Calculated properties

* potassium iridium sulfide (KIrS2), thin film exposing the (11-20) face, thickness t ≈ 11 Å (ordered-cell indices): DFT (LDA) conduction band minimum below the vacuum level 3.26 eV
* calcium platinum oxide (Ca2PtO4) [Pbam, orthorhombic], (1 0 0)-oriented surface, 11.4 Å slab: vdW-DF-C09 conduction band minimum below the vacuum level 3.37 eV
* Rb2PdF3Cl [Amm2], (110) surface, 5.3 Å film: r2SCAN+SOC conduction band minimum below the vacuum level 3.12 eV
* GaAlNAs [P2221], (110) surface, 7.1 Å film: DFT-PBEsol conduction band minimum below the vacuum level 4.26 eV